Computed values

| Compound | Space group | Functional | Net magnetic moment [μB per atom] |
|---|---|---|---|
| trigonal PbPO3F | P31 | r2SCAN | 0.00 |
| hexagonal ScMoC2 | P63/mmc | PBEsol | 0.00 |